Simulation summary

formula  space group  case  theory  result
Ag3Pd3InSb  Imm2  -2.4% biaxial strain in the (010) plane  vdW-DF3-opt2  DOS within ~0.2 eV of EF 0.384 states/eV per atom
orthorhombic RhV  Cmmm, orthorhombic  -1.5% [010] uniaxial strain  DFT-r2SCAN  DOS within ~0.2 eV of EF 0.634 states/eV per atom; Fermi-surface average of vF 3.017 10⁵ m/s; elastic strain energy 2.579 meV atom⁻¹; stress along the uniaxial loading direction (positive for tension) -3.780 GPa